DFT results

Formula	Symmetry	Case	Functional	Surface formation energy [J/m²]
UCo	I2₁3, #199	(110) surface, 13.2 Å film	MACE-MPA-0 (machine-learned potential)	2.15